According to DFT (r2SCAN), Co₅Si₉P (space group #160) (spin-orbit: if heavy) has a minimum over directions of the phonon-limited resistivity ρ at room temperature (r2SCAN, with SOC correction if any) of 10.44 uOhm cm, a resistivity along the most resistive direction divided by that along the least resistive (r²SCAN, any spin-orbit correction included) of 1.56, a phonon-limited resistivity at 77 K from the Ziman formula (r2SCAN, including any spin-orbit correction) of 1.04 uOhm cm, a relative increase in electron-phonon resistivity with temperature at room temperature in r²SCAN (spin-orbit correction included, if any) of 0.417 % per K, a τ_Drude (300 K, r2SCAN, SOC-corrected where applicable) of 13.7 fs and a bare plasma frequency from the r2SCAN functional, after any correction for spin-orbit effects of 5.49 eV.
According to DFT (r2SCAN), ScVC₂ (space group #187) has a minimum over directions of the phonon-limited resistivity ρ at room temperature (r2SCAN, with SOC correction if any) of 11.54 uOhm cm.
According to DFT (r2SCAN), Ru2Si (space group Pnma) (spin-orbit: if heavy) has a minimum over directions of the phonon-limited resistivity ρ at room temperature (r2SCAN, with SOC correction if any) of 26.26 uOhm cm, a resistivity along the most resistive direction divided by that along the least resistive (r²SCAN, any spin-orbit correction included) of 2.19, a phonon-limited resistivity at 77 K from the Ziman formula (r2SCAN, including any spin-orbit correction) of 5.24 uOhm cm, a relative increase in electron-phonon resistivity with temperature at room temperature in r²SCAN (spin-orbit correction included, if any) of 0.376 % per K, a τ_Drude (300 K, r2SCAN, SOC-corrected where applicable) of 9.4 fs and a bare plasma frequency from the r2SCAN functional, after any correction for spin-orbit effects of 3.64 eV.
According to DFT (r2SCAN), In₄As₃Se (space group #121) has a minimum over directions of the phonon-limited resistivity ρ at room temperature (r2SCAN, with SOC correction if any) of 33.75 uOhm cm.
According to DFT (r2SCAN), Ti₂ZnN MAX phase (spin-orbit: if heavy) has a minimum over directions of the phonon-limited resistivity ρ at room temperature (r2SCAN, with SOC correction if any) of 28.37 uOhm cm, a resistivity along the most resistive direction divided by that along the least resistive (r²SCAN, any spin-orbit correction included) of 2.20, a phonon-limited resistivity at 77 K from the Ziman formula (r2SCAN, including any spin-orbit correction) of 5.39 uOhm cm, a relative increase in electron-phonon resistivity with temperature at room temperature in r²SCAN (spin-orbit correction included, if any) of 0.384 % per K, an electron momentum relaxation time at room temperature (Drude model) of 10.6 fs and an intraband plasma energy at the r2SCAN level of 3.65 eV.
According to DFT (r2SCAN), antifluorite dirhodium phosphide (spin-orbit: if heavy) has a minimum over directions of the phonon-limited resistivity ρ at room temperature (r2SCAN, with SOC correction if any) of 3.92 uOhm cm, a resistivity along the most resistive direction divided by that along the least resistive (r²SCAN, any spin-orbit correction included) of 1.00, a phonon-limited resistivity at 77 K from the Ziman formula (r2SCAN, including any spin-orbit correction) of 0.51 uOhm cm, a relative increase in electron-phonon resistivity with temperature at room temperature in r²SCAN (spin-orbit correction included, if any) of 0.383 % per K, a τ_Drude (300 K, r2SCAN, SOC-corrected where applicable) of 26.6 fs and a bare plasma frequency from the r2SCAN functional, after any correction for spin-orbit effects of 6.85 eV.
At the DFT (r2SCAN) level, shandite-type Ni₃In₂S₂ (spin-orbit: if heavy) shows a minimum over directions of the phonon-limited resistivity ρ at room temperature (r2SCAN, with SOC correction if any) of 20.24 uOhm cm, a resistivity along the most resistive direction divided by that along the least resistive (r²SCAN, any spin-orbit correction included) of 2.27, a phonon-limited resistivity at 77 K from the Ziman formula (r2SCAN, including any spin-orbit correction) of 3.69 uOhm cm, a relative increase in electron-phonon resistivity with temperature at room temperature in r²SCAN (spin-orbit correction included, if any) of 0.378 % per K, a τ_Drude (300 K, r2SCAN, SOC-corrected where applicable) of 18.6 fs and an intraband plasma energy at the r2SCAN level of 3.25 eV.
According to DFT (r2SCAN), Ru4AlSi3 (space group P4/mmm) (spin-orbit: if heavy) has a minimum over directions of the phonon-limited resistivity ρ at room temperature (r2SCAN, with SOC correction if any) of 5.08 uOhm cm, a resistivity along the most resistive direction divided by that along the least resistive (r²SCAN, any spin-orbit correction included) of 1.16, a phonon-limited resistivity at 77 K from the Ziman formula (r2SCAN, including any spin-orbit correction) of 0.83 uOhm cm, a relative increase in electron-phonon resistivity with temperature at room temperature in r²SCAN (spin-orbit correction included, if any) of 0.378 % per K, a τ_Drude (300 K, r2SCAN, SOC-corrected where applicable) of 27.7 fs and a bare plasma frequency from the r2SCAN functional, after any correction for spin-orbit effects of 5.76 eV.
At the DFT (r2SCAN) level, V₉ON₈ (space group #187) (spin-orbit: if heavy) shows a minimum over directions of the phonon-limited resistivity ρ at room temperature (r2SCAN, with SOC correction if any) of 12.66 uOhm cm, a resistivity along the most resistive direction divided by that along the least resistive (r²SCAN, any spin-orbit correction included) of 1.36, a phonon-limited resistivity at 77 K from the Ziman formula (r2SCAN, including any spin-orbit correction) of 0.49 uOhm cm, a temperature coefficient of resistivity (TCR) due to electron-phonon scattering at room temperature of 0.497 % per K, a τ_Drude (300 K, r2SCAN, SOC-corrected where applicable) of 77.8 fs and a bare plasma frequency from the r2SCAN functional, after any correction for spin-orbit effects of 2.02 eV.
At the DFT (r2SCAN) level, Sc₂ZrN₃ (space group #71) (spin-orbit: if heavy) shows a minimum over directions of the phonon-limited resistivity ρ at room temperature (r2SCAN, with SOC correction if any) of 10.44 uOhm cm, a resistivity along the most resistive direction divided by that along the least resistive (r²SCAN, any spin-orbit correction included) of 1.13, a phonon-limited resistivity at 77 K from the Ziman formula (r2SCAN, including any spin-orbit correction) of 0.42 uOhm cm, a temperature coefficient of resistivity (TCR) due to electron-phonon scattering at room temperature of 0.514 % per K, a τ_Drude (300 K, r2SCAN, SOC-corrected where applicable) of 13.8 fs and a bare plasma frequency from the r2SCAN functional, after any correction for spin-orbit effects of 5.62 eV.
According to DFT (r2SCAN), diniobium carbide (space group #164) (spin-orbit: if heavy) has a minimum over directions of the phonon-limited resistivity ρ at room temperature (r2SCAN, with SOC correction if any) of 20.88 uOhm cm, a resistivity along the most resistive direction divided by that along the least resistive (r²SCAN, any spin-orbit correction included) of 1.21, a phonon-limited resistivity at 77 K from the Ziman formula (r2SCAN, including any spin-orbit correction) of 2.54 uOhm cm, a relative increase in electron-phonon resistivity with temperature at room temperature in r²SCAN (spin-orbit correction included, if any) of 0.415 % per K, a τ_Drude (300 K, r2SCAN, SOC-corrected where applicable) of 21.4 fs and a bare plasma frequency from the r2SCAN functional, after any correction for spin-orbit effects of 3.12 eV.
At the DFT (r2SCAN) level, Sc₃ZrN₄ (space group #139) shows a minimum over directions of the phonon-limited resistivity ρ at room temperature (r2SCAN, with SOC correction if any) of 10.81 uOhm cm.
According to DFT (r2SCAN), YAg6Zn6 (space group Immm) has a minimum over directions of the phonon-limited resistivity ρ at room temperature (r2SCAN, with SOC correction if any) of 16.59 uOhm cm.
According to DFT (r2SCAN), ScZr2N3 (space group P-3m1) (spin-orbit: if heavy) has a minimum over directions of the phonon-limited resistivity ρ at room temperature (r2SCAN, with SOC correction if any) of 15.54 uOhm cm, a resistivity along the most resistive direction divided by that along the least resistive (r²SCAN, any spin-orbit correction included) of 1.37, a phonon-limited resistivity at 77 K from the Ziman formula (r2SCAN, including any spin-orbit correction) of 1.28 uOhm cm, a relative increase in electron-phonon resistivity with temperature at room temperature in r²SCAN (spin-orbit correction included, if any) of 0.446 % per K, a τ_Drude (300 K, r2SCAN, SOC-corrected where applicable) of 6.6 fs and a bare plasma frequency from the r2SCAN functional, after any correction for spin-orbit effects of 6.61 eV.
According to DFT (r2SCAN), Ti₃BeB₅ (space group #189) (spin-orbit: if heavy) has a minimum over directions of the phonon-limited resistivity ρ at room temperature (r2SCAN, with SOC correction if any) of 6.92 uOhm cm, a resistivity along the most resistive direction divided by that along the least resistive (r²SCAN, any spin-orbit correction included) of 1.61, a phonon-limited resistivity at 77 K from the Ziman formula (r2SCAN, including any spin-orbit correction) of 0.23 uOhm cm, a temperature coefficient of resistivity (TCR) due to electron-phonon scattering at room temperature of 0.533 % per K, a τ_Drude (300 K, r2SCAN, SOC-corrected where applicable) of 29.8 fs and a bare plasma frequency from the r2SCAN functional, after any correction for spin-orbit effects of 4.56 eV.
At the DFT (r2SCAN) level, YSc2Al9 (space group P4/mmm) (spin-orbit: if heavy) shows a minimum over directions of the phonon-limited resistivity ρ at room temperature (r2SCAN, with SOC correction if any) of 7.33 uOhm cm, a resistivity along the most resistive direction divided by that along the least resistive (r²SCAN, any spin-orbit correction included) of 1.05, a phonon-limited resistivity at 77 K from the Ziman formula (r2SCAN, including any spin-orbit correction) of 0.63 uOhm cm, a relative increase in electron-phonon resistivity with temperature at room temperature in r²SCAN (spin-orbit correction included, if any) of 0.402 % per K, a τ_Drude (300 K, r2SCAN, SOC-corrected where applicable) of 19.9 fs and a bare plasma frequency from the r2SCAN functional, after any correction for spin-orbit effects of 5.74 eV.
According to DFT (r2SCAN), Mg₂Ni₃Ge (space group #194) (spin-orbit: if heavy) has a minimum over directions of the phonon-limited resistivity ρ at room temperature (r2SCAN, with SOC correction if any) of 8.02 uOhm cm, a resistivity along the most resistive direction divided by that along the least resistive (r²SCAN, any spin-orbit correction included) of 2.55, a phonon-limited resistivity at 77 K from the Ziman formula (r2SCAN, including any spin-orbit correction) of 1.63 uOhm cm, a relative increase in electron-phonon resistivity with temperature at room temperature in r²SCAN (spin-orbit correction included, if any) of 0.378 % per K, an electron momentum relaxation time at room temperature (Drude model) of 28.8 fs and an intraband plasma energy at the r2SCAN level of 3.55 eV.
According to DFT (r2SCAN), BaMg₄Ag (space group #51) has a minimum over directions of the phonon-limited resistivity ρ at room temperature (r2SCAN, with SOC correction if any) of 20.66 uOhm cm.
At the DFT (r2SCAN) level, CaCu₂Ga (space group #194) (spin-orbit: if heavy) shows a minimum over directions of the phonon-limited resistivity ρ at room temperature (r2SCAN, with SOC correction if any) of 6.59 uOhm cm, a resistivity along the most resistive direction divided by that along the least resistive (r²SCAN, any spin-orbit correction included) of 5.48, a phonon-limited resistivity at 77 K from the Ziman formula (r2SCAN, including any spin-orbit correction) of 1.70 uOhm cm, a relative increase in electron-phonon resistivity with temperature at room temperature in r²SCAN (spin-orbit correction included, if any) of 0.351 % per K, a τ_Drude (300 K, r2SCAN, SOC-corrected where applicable) of 13.3 fs and a bare plasma frequency from the r2SCAN functional, after any correction for spin-orbit effects of 6.37 eV.
At the DFT (r2SCAN) level, Sc₃B₄O (space group #166) (spin-orbit: if heavy) shows a minimum over directions of the phonon-limited resistivity ρ at room temperature (r2SCAN, with SOC correction if any) of 17.13 uOhm cm, a resistivity along the most resistive direction divided by that along the least resistive (r²SCAN, any spin-orbit correction included) of 1.39, a phonon-limited resistivity at 77 K from the Ziman formula (r2SCAN, including any spin-orbit correction) of 0.51 uOhm cm, a temperature coefficient of resistivity (TCR) due to electron-phonon scattering at room temperature of 0.524 % per K, a τ_Drude (300 K, r2SCAN, SOC-corrected where applicable) of 20.0 fs and a bare plasma frequency from the r2SCAN functional, after any correction for spin-orbit effects of 3.59 eV.
At the DFT (r2SCAN) level, ScTiGaAl₅ (space group #123) (spin-orbit: if heavy) shows a minimum over directions of the phonon-limited resistivity ρ at room temperature (r2SCAN, with SOC correction if any) of 11.62 uOhm cm, a resistivity along the most resistive direction divided by that along the least resistive (r²SCAN, any spin-orbit correction included) of 1.09, an electron-phonon resistivity at 77 K in the Ziman approximation of 1.11 uOhm cm, a relative increase in electron-phonon resistivity with temperature at room temperature in r²SCAN (spin-orbit correction included, if any) of 0.400 % per K, a τ_Drude (300 K, r2SCAN, SOC-corrected where applicable) of 14.8 fs and a bare plasma frequency from the r2SCAN functional, after any correction for spin-orbit effects of 5.18 eV.
According to DFT (r2SCAN), Co₂Be₉B (space group #160) (spin-orbit: if heavy) has a minimum over directions of the phonon-limited resistivity ρ at room temperature (r2SCAN, with SOC correction if any) of 20.30 uOhm cm, a resistivity along the most resistive direction divided by that along the least resistive (r²SCAN, any spin-orbit correction included) of 1.04, a phonon-limited resistivity at 77 K from the Ziman formula (r2SCAN, including any spin-orbit correction) of 0.90 uOhm cm, a temperature coefficient of resistivity (TCR) due to electron-phonon scattering at room temperature of 0.508 % per K, a τ_Drude (300 K, r2SCAN, SOC-corrected where applicable) of 20.0 fs and a bare plasma frequency from the r2SCAN functional, after any correction for spin-orbit effects of 3.43 eV.
According to DFT (r2SCAN), Sr₆CaY₂O₉ (space group #162) (spin-orbit: if heavy) has a minimum over directions of the phonon-limited resistivity ρ at room temperature (r2SCAN, with SOC correction if any) of 27.89 uOhm cm, a resistivity along the most resistive direction divided by that along the least resistive (r²SCAN, any spin-orbit correction included) of 1.44, a phonon-limited resistivity at 77 K from the Ziman formula (r2SCAN, including any spin-orbit correction) of 2.32 uOhm cm, a temperature coefficient of resistivity (TCR) due to electron-phonon scattering at room temperature of 0.420 % per K, a τ_Drude (300 K, r2SCAN, SOC-corrected where applicable) of 13.1 fs and a bare plasma frequency from the r2SCAN functional, after any correction for spin-orbit effects of 3.46 eV.
At the DFT (r2SCAN) level, Ti₂NbB₆ (space group #12) shows a minimum over directions of the phonon-limited resistivity ρ at room temperature (r2SCAN, with SOC correction if any) of 5.67 uOhm cm.